Relaxed structures from a DFT study of interstitial F at the C core of the Lomer edge dislocation in SiC (F-43m)

They can include metastable forms and reference structures, such as a clean host or a free molecule. Learned potentials proposed many of the starting structures, and made any amorphous part.

The defect in the dipole's cell (C280FSi280, charge -1), relaxed in r2SCAN:
561
Lattice="15.3561 -15.482 -1.5404 15.3562 15.482 1.5401 0 0 12.3218" pbc="T T T"
Si 15.317 -13.819 0
C 16.972 -12.723 0
C 13.921 -12.649 0.001
Si 15.749 -9.396 0
Si 18.829 -9.442 0.001
Si 12.738 -9.321 0.001
Si 9.729 -9.21 0.001
C 20.43 -8.355 0.001
C 14.276 -8.265 0.001
C 17.313 -8.305 0
C 8.187 -8.196 0.001
C 11.27 -8.208 0.001
Si 6.649 -5.163 0
Si 9.725 -5.163 0
Si 12.733 -5.073 0
Si 15.73 -4.99 0
Si 18.819 -4.951 0.002
Si 21.971 -4.872 -0.004
Si 25.116 -4.872 -0.004
C 8.187 -4.178 0
C 5.179 -4.06 0
C 11.195 -4.06 0
C 14.161 -3.907 0
C 17.209 -3.861 0
C 20.328 -3.799 0.004
C 26.759 -3.799 0.004
C 23.544 -3.689 -0.009
Si 7.038 -1.04 0
Si 9.337 -1.04 0
Si 4.179 -0.677 0
Si 12.195 -0.677 0
Si 1.13 -0.582 0
Si 15.245 -0.582 0
Si 18.347 -0.513 -0.001
Si 28.74 -0.513 -0.001
Si 21.525 -0.367 0.004
Si 25.562 -0.367 0.003
C 15.071 -14.904 1.54
Si 14.076 -11.563 1.54
Si 17.125 -11.631 1.54
C 18.761 -10.561 1.541
C 15.666 -10.488 1.54
C 12.677 -10.375 1.54
Si 8.187 -7.185 1.54
Si 11.272 -7.188 1.54
Si 14.287 -7.197 1.54
Si 17.325 -7.194 1.541
Si 20.436 -7.202 1.54
Si 23.543 -7.204 1.54
C 6.641 -6.177 1.54
C 9.734 -6.177 1.54
C 12.777 -6.119 1.54
C 15.786 -6.083 1.541
C 18.864 -6.078 1.542
C 21.987 -6.036 1.54
Si 8.187 -3.175 1.54
Si 5.251 -3.017 1.54
Si 11.124 -3.017 1.54
Si 14.039 -2.822 1.54
Si 17.095 -2.759 1.54
Si 20.256 -2.669 1.539
Si 26.831 -2.669 1.539
Si 23.544 -2.541 1.529
C 6.772 -2.049 1.541
C 9.603 -2.05 1.54
C 3.932 -1.759 1.54
C 12.443 -1.759 1.54
C 15.461 -1.67 1.54
C 18.554 -1.611 1.54
C 28.533 -1.611 1.54
C 21.765 -1.48 1.544
C 25.322 -1.481 1.544
Si 6.236 1.436 1.54
Si 10.139 1.436 1.54
Si 3.05 1.599 1.54
Si 13.325 1.599 1.54
Si 16.414 1.663 1.54
Si 19.433 1.76 1.541
Si 27.654 1.76 1.541
Si 22.255 2.079 1.537
Si 24.833 2.079 1.537
C 8.187 2.409 1.54
C 4.782 2.656 1.54
C 11.593 2.656 1.54
C 14.759 2.758 1.54
C 17.81 2.833 1.542
C 20.7 3.047 1.541
C 26.387 3.047 1.541
C 23.544 3.318 1.54
Si 6.622 5.947 1.541
Si 9.752 5.947 1.541
Si 12.902 6.04 1.541
Si 15.982 6.085 1.54
Si 18.993 6.161 1.541
Si 22.002 6.272 1.541
C 8.187 7.109 1.542
C 11.3 7.127 1.542
C 14.417 7.177 1.541
C 17.455 7.217 1.541
C 20.461 7.274 1.541
Si 18.997 10.409 1.54
Si 12.912 10.53 1.542
Si 16.001 10.492 1.54
C 14.521 11.621 1.54
C 17.57 11.575 1.54
Si 15.317 -13.819 3.08
C 16.972 -12.724 3.08
C 13.921 -12.649 3.079
Si 15.748 -9.397 3.08
Si 18.829 -9.442 3.08
Si 12.738 -9.321 3.08
Si 9.729 -9.21 3.08
C 20.432 -8.354 3.08
C 14.276 -8.265 3.08
C 17.313 -8.306 3.08
C 8.187 -8.196 3.08
C 11.27 -8.208 3.08
Si 6.649 -5.163 3.081
Si 9.726 -5.163 3.081
Si 12.734 -5.073 3.081
Si 15.731 -4.989 3.08
Si 18.821 -4.949 3.08
Si 21.968 -4.878 3.08
Si 25.119 -4.878 3.08
C 8.187 -4.177 3.081
C 5.179 -4.059 3.081
C 11.196 -4.059 3.08
C 14.162 -3.907 3.08
C 17.213 -3.861 3.08
C 20.337 -3.793 3.08
C 26.751 -3.793 3.08
C 23.544 -3.691 3.08
Si 7.038 -1.04 3.081
Si 9.337 -1.04 3.08
Si 4.178 -0.677 3.081
Si 12.197 -0.677 3.08
Si 1.126 -0.582 3.081
Si 15.249 -0.583 3.08
Si 18.355 -0.516 3.08
Si 28.733 -0.516 3.08
Si 21.552 -0.371 3.08
Si 25.536 -0.371 3.08
C 5.899 0.377 3.081
C 10.476 0.377 3.08
C 2.801 0.516 3.081
C 13.573 0.516 3.08
C 16.66 0.578 3.08
C 19.756 0.675 3.08
C 27.331 0.676 3.08
C 22.724 1.066 3.08
C 24.363 1.066 3.08
Si 8.187 3.579 3.081
Si 4.909 3.762 3.081
Si 11.466 3.762 3.081
Si 14.606 3.851 3.081
Si 17.655 3.919 3.081
Si 20.609 4.096 3.081
Si 26.478 4.096 3.08
Si 23.544 4.281 3.08
C 6.597 4.783 3.081
C 9.778 4.783 3.081
C 12.97 4.921 3.081
C 16.065 4.994 3.08
C 19.054 5.107 3.081
C 22.014 5.267 3.081
C 25.073 5.267 3.08
Si 11.294 8.28 3.081
Si 14.406 8.288 3.081
Si 17.444 8.285 3.081
Si 20.459 8.294 3.081
C 9.744 9.446 3.08
C 12.867 9.403 3.082
C 15.945 9.398 3.081
C 18.954 9.363 3.081
Si 14.636 12.723 3.08
Si 17.691 12.66 3.08
C 16.27 13.812 3.08
C 15.075 -14.903 4.62
Si 14.077 -11.563 4.62
Si 17.126 -11.631 4.62
C 18.761 -10.561 4.62
C 15.667 -10.488 4.62
C 12.679 -10.374 4.62
Si 8.187 -7.186 4.621
Si 11.272 -7.189 4.621
Si 14.287 -7.197 4.62
Si 17.325 -7.194 4.62
Si 20.436 -7.202 4.621
Si 23.543 -7.204 4.621
C 6.641 -6.178 4.621
C 9.734 -6.178 4.621
C 12.776 -6.119 4.621
C 15.786 -6.084 4.62
C 18.864 -6.079 4.619
C 21.987 -6.036 4.621
Si 8.187 -3.175 4.621
Si 5.251 -3.017 4.621
Si 11.124 -3.017 4.621
Si 14.039 -2.822 4.621
Si 17.095 -2.759 4.621
Si 20.256 -2.669 4.622
Si 26.831 -2.669 4.622
Si 23.544 -2.541 4.632
C 6.772 -2.049 4.621
C 9.603 -2.049 4.621
C 3.932 -1.759 4.621
C 12.443 -1.759 4.621
C 15.461 -1.67 4.621
C 18.554 -1.611 4.621
C 28.533 -1.611 4.621
C 21.765 -1.48 4.617
C 25.322 -1.481 4.617
Si 6.236 1.436 4.621
Si 10.139 1.436 4.621
Si 3.05 1.599 4.621
Si 13.325 1.599 4.621
Si 16.414 1.663 4.62
Si 19.433 1.76 4.62
Si 27.654 1.76 4.62
Si 22.255 2.079 4.624
Si 24.833 2.079 4.624
C 8.187 2.409 4.621
C 4.782 2.656 4.621
C 11.593 2.655 4.621
C 14.759 2.758 4.62
C 17.81 2.833 4.619
C 20.7 3.046 4.62
C 26.387 3.047 4.62
C 23.544 3.318 4.621
Si 6.623 5.947 4.621
Si 9.752 5.947 4.621
Si 12.902 6.04 4.621
Si 15.982 6.085 4.621
Si 18.993 6.161 4.62
Si 22.002 6.272 4.62
C 8.187 7.111 4.621
C 11.299 7.128 4.621
C 14.418 7.176 4.621
C 17.455 7.217 4.62
C 20.461 7.274 4.62
Si 18.997 10.409 4.621
Si 12.91 10.532 4.621
Si 15.999 10.493 4.621
C 14.518 11.621 4.621
C 17.568 11.575 4.621
Si 15.319 -13.818 6.161
C 16.974 -12.723 6.161
C 13.923 -12.648 6.16
Si 15.749 -9.397 6.161
Si 18.829 -9.442 6.16
Si 12.738 -9.322 6.161
Si 9.729 -9.211 6.16
C 20.431 -8.355 6.159
C 14.276 -8.265 6.161
C 17.313 -8.305 6.161
C 8.187 -8.197 6.161
C 11.27 -8.209 6.161
Si 6.649 -5.164 6.161
Si 9.725 -5.164 6.161
Si 12.733 -5.074 6.161
Si 15.73 -4.99 6.161
Si 18.819 -4.952 6.159
Si 21.971 -4.872 6.165
Si 25.116 -4.872 6.165
C 8.187 -4.178 6.161
C 5.18 -4.06 6.161
C 11.195 -4.06 6.161
C 14.161 -3.907 6.161
C 17.209 -3.861 6.161
C 20.328 -3.799 6.157
C 26.759 -3.799 6.157
C 23.544 -3.689 6.17
Si 7.038 -1.04 6.161
Si 9.337 -1.04 6.161
Si 4.179 -0.677 6.161
Si 12.195 -0.677 6.161
Si 1.13 -0.582 6.161
Si 15.245 -0.582 6.161
Si 18.347 -0.513 6.162
Si 28.74 -0.513 6.162
Si 21.525 -0.367 6.157
Si 25.562 -0.367 6.157
C 5.899 0.377 6.161
C 10.475 0.377 6.161
C 2.804 0.516 6.161
C 13.571 0.516 6.161
C 16.655 0.579 6.161
C 19.746 0.682 6.156
C 27.342 0.682 6.156
C 22.72 1.061 6.164
C 24.367 1.061 6.164
Si 8.187 3.579 6.161
Si 4.909 3.763 6.161
Si 11.466 3.762 6.161
Si 14.605 3.851 6.161
Si 17.654 3.918 6.161
Si 20.608 4.098 6.16
Si 26.48 4.098 6.16
Si 23.544 4.287 6.158
C 6.597 4.783 6.16
C 9.778 4.783 6.16
C 12.969 4.921 6.161
C 16.064 4.993 6.16
C 19.052 5.108 6.16
C 22.012 5.269 6.159
C 25.075 5.27 6.159
Si 11.294 8.28 6.161
Si 14.406 8.288 6.16
Si 17.444 8.285 6.161
Si 20.459 8.293 6.161
C 9.744 9.446 6.161
C 12.867 9.403 6.16
C 15.945 9.398 6.161
C 18.954 9.362 6.161
Si 14.636 12.723 6.162
Si 17.691 12.66 6.161
C 16.27 13.812 6.161
C 15.079 -14.902 7.701
Si 14.077 -11.563 7.701
Si 17.126 -11.63 7.701
C 18.762 -10.56 7.701
C 15.667 -10.488 7.701
C 12.679 -10.374 7.701
Si 8.187 -7.187 7.701
Si 11.272 -7.19 7.701
Si 14.286 -7.198 7.701
Si 17.325 -7.193 7.701
Si 20.435 -7.204 7.699
Si 23.543 -7.206 7.7
C 6.641 -6.178 7.701
C 9.734 -6.178 7.701
C 12.776 -6.12 7.701
C 15.785 -6.084 7.701
C 18.863 -6.077 7.701
C 21.983 -6.044 7.698
Si 8.187 -3.176 7.701
Si 5.253 -3.018 7.701
Si 11.122 -3.018 7.701
Si 14.035 -2.822 7.701
Si 17.084 -2.757 7.702
Si 20.228 -2.666 7.692
Si 26.86 -2.666 7.692
C 6.773 -2.049 7.701
C 9.602 -2.05 7.701
C 3.935 -1.758 7.702
C 12.44 -1.758 7.701
C 15.453 -1.669 7.701
C 18.534 -1.609 7.701
C 28.553 -1.609 7.701
C 21.685 -1.482 7.661
C 25.402 -1.482 7.661
Si 6.237 1.436 7.701
Si 10.138 1.436 7.701
Si 3.051 1.599 7.701
Si 13.323 1.599 7.701
Si 16.412 1.664 7.702
Si 19.432 1.76 7.703
Si 27.656 1.76 7.703
Si 22.254 2.088 7.702
Si 24.834 2.088 7.702
C 8.187 2.409 7.701
C 4.783 2.656 7.701
C 11.592 2.656 7.701
C 14.757 2.759 7.701
C 17.808 2.834 7.7
C 20.697 3.05 7.699
C 26.391 3.05 7.699
C 23.544 3.327 7.695
Si 6.622 5.947 7.7
Si 9.752 5.947 7.701
Si 12.902 6.04 7.701
Si 15.982 6.085 7.701
Si 18.993 6.16 7.701
Si 22.002 6.271 7.701
C 8.187 7.109 7.7
C 11.3 7.127 7.7
C 14.417 7.176 7.701
C 17.455 7.216 7.701
C 20.461 7.273 7.701
Si 18.998 10.408 7.701
Si 12.912 10.53 7.699
Si 16.001 10.492 7.701
C 14.522 11.621 7.701
C 17.57 11.575 7.701
Si 23.544 -2.503 7.753
Si 15.319 -13.818 9.241
C 16.974 -12.723 9.242
C 13.923 -12.648 9.243
Si 15.749 -9.397 9.241
Si 18.829 -9.441 9.241
Si 12.738 -9.322 9.242
Si 9.729 -9.211 9.242
C 20.431 -8.354 9.241
C 14.276 -8.265 9.241
C 17.313 -8.305 9.241
C 8.187 -8.197 9.242
C 11.27 -8.209 9.242
Si 6.65 -5.164 9.241
Si 9.725 -5.164 9.241
Si 12.733 -5.074 9.241
Si 15.729 -4.99 9.241
Si 18.821 -4.947 9.241
Si 21.972 -4.891 9.241
Si 25.115 -4.891 9.241
C 8.187 -4.178 9.241
C 5.18 -4.06 9.242
C 11.195 -4.06 9.241
C 14.159 -3.907 9.241
C 17.207 -3.861 9.241
C 20.331 -3.791 9.241
C 23.544 -3.763 9.241
C 26.757 -3.791 9.241
F 23.543 -1.284 9.241
Si 7.038 -1.04 9.242
Si 9.336 -1.04 9.241
Si 4.181 -0.677 9.242
Si 12.193 -0.677 9.241
Si 1.133 -0.581 9.242
Si 15.242 -0.581 9.241
Si 18.346 -0.512 9.241
Si 28.741 -0.511 9.241
Si 21.552 -0.377 9.241
Si 25.535 -0.377 9.241
C 5.901 0.378 9.242
C 10.474 0.377 9.241
C 2.806 0.517 9.242
C 13.569 0.517 9.241
C 16.652 0.58 9.241
C 19.741 0.684 9.241
C 27.346 0.684 9.241
C 22.711 1.098 9.241
C 24.376 1.098 9.241
Si 8.187 3.579 9.241
Si 4.909 3.763 9.241
Si 11.465 3.763 9.241
Si 14.605 3.852 9.241
Si 17.654 3.918 9.241
Si 20.607 4.096 9.241
Si 26.48 4.097 9.241
Si 23.544 4.283 9.241
C 6.597 4.783 9.241
C 9.778 4.783 9.241
C 12.969 4.922 9.241
C 16.064 4.994 9.241
C 19.052 5.107 9.241
C 22.012 5.268 9.241
C 25.075 5.268 9.241
Si 11.296 8.278 9.239
Si 14.406 8.289 9.242
Si 17.444 8.284 9.241
Si 20.459 8.292 9.241
C 9.748 9.437 9.238
C 12.867 9.404 9.241
C 15.946 9.398 9.241
C 18.955 9.362 9.241
Si 14.647 12.725 9.242
Si 17.696 12.66 9.242
C 16.278 13.813 9.241
Si 23.543 -2.503 10.729
C 15.076 -14.903 10.782
Si 14.077 -11.563 10.782
Si 17.126 -11.63 10.782
C 18.762 -10.56 10.782
C 15.667 -10.488 10.782
C 12.679 -10.374 10.783
Si 8.187 -7.186 10.782
Si 11.272 -7.189 10.782
Si 14.286 -7.197 10.782
Si 17.325 -7.193 10.782
Si 20.435 -7.204 10.784
Si 23.543 -7.206 10.783
C 6.641 -6.178 10.782
C 9.734 -6.178 10.782
C 12.776 -6.12 10.782
C 15.785 -6.084 10.782
C 18.864 -6.077 10.782
C 21.983 -6.044 10.785
Si 8.187 -3.176 10.782
Si 5.253 -3.018 10.782
Si 11.122 -3.018 10.781
Si 14.035 -2.822 10.781
Si 17.084 -2.757 10.781
Si 20.228 -2.665 10.791
Si 26.86 -2.666 10.791
C 6.773 -2.049 10.782
C 9.602 -2.05 10.782
C 3.935 -1.758 10.782
C 12.44 -1.758 10.781
C 15.453 -1.669 10.781
C 18.534 -1.609 10.782
C 28.553 -1.609 10.782
C 21.685 -1.482 10.822
C 25.402 -1.482 10.822
Si 6.237 1.436 10.782
Si 10.138 1.436 10.782
Si 3.052 1.599 10.782
Si 13.323 1.599 10.782
Si 16.412 1.664 10.781
Si 19.432 1.76 10.78
Si 27.656 1.76 10.779
Si 22.254 2.088 10.781
Si 24.834 2.088 10.781
C 8.187 2.409 10.782
C 4.783 2.656 10.782
C 11.591 2.656 10.782
C 14.757 2.759 10.782
C 17.808 2.834 10.783
C 20.697 3.05 10.784
C 26.391 3.05 10.784
C 23.544 3.328 10.788
Si 6.622 5.948 10.782
Si 9.752 5.948 10.782
Si 12.901 6.041 10.782
Si 15.982 6.085 10.782
Si 18.993 6.16 10.782
Si 22.002 6.271 10.782
C 8.187 7.109 10.782
C 11.3 7.127 10.782
C 14.418 7.177 10.782
C 17.455 7.216 10.782
C 20.461 7.273 10.782
Si 18.998 10.408 10.782
Si 12.91 10.535 10.782
Si 16.002 10.492 10.782
C 14.524 11.621 10.782
C 17.571 11.575 10.782
C 5.9 0.377 12.322
C 10.475 0.377 12.322
C 2.804 0.516 12.322
C 13.571 0.516 12.322
C 16.655 0.579 12.322
C 19.745 0.682 12.327
C 27.342 0.682 12.327
C 22.72 1.061 12.319
C 24.367 1.061 12.319
Si 8.187 3.579 12.322
Si 4.909 3.763 12.322
Si 11.466 3.763 12.322
Si 14.605 3.852 12.322
Si 17.654 3.919 12.322
Si 20.607 4.098 12.323
Si 26.48 4.098 12.323
Si 23.544 4.287 12.325
C 6.597 4.783 12.322
C 9.778 4.783 12.322
C 12.969 4.921 12.322
C 16.064 4.994 12.322
C 19.052 5.108 12.323
C 22.012 5.269 12.324
C 25.075 5.27 12.324
Si 11.296 8.278 12.324
Si 14.406 8.289 12.322
Si 17.444 8.285 12.322
Si 20.459 8.293 12.322
C 9.748 9.437 12.325
C 12.867 9.404 12.322
C 15.946 9.398 12.322
C 18.955 9.362 12.322
Si 14.647 12.725 12.321
Si 17.696 12.66 12.322
C 16.278 13.813 12.322
